{"compound": "Ca2Ir4Ga3Sn", "space_group": "P-4m2", "system": "neutral Sn-on-Ir antisite (site 2 of 3), 30-atom cell, from the pure elements", "method": "SevenNet-0 (machine-learned potential)", "energy of formation [eV]": -0.10}
{"compound": "yttrium zinc gallium germanide (Y3ZnGa3Ge2)", "space_group": "P31m", "system": "neutral interstitial O, 27-atom cell, μi = μi(pure element)", "method": "DFT-HSE06", "remark": "doubtful: it includes the strain energy of another functional's geometry", "energy of formation [eV]": -2.87}